ωB97M-V//ωB97X-D3(BJ) predicts that gaseous P(SH)3 (name: tris(sulfanyl)phosphine) has a proportion of P 3p character in the extra electron's orbital at the fragmented anion geometry of 58 %, a proportion of S 3p character in the extra electron's orbital at the fragmented anion geometry of 39 % and a r_rms of the excess-electron orbital (fragmented anion) of 2.0 Å.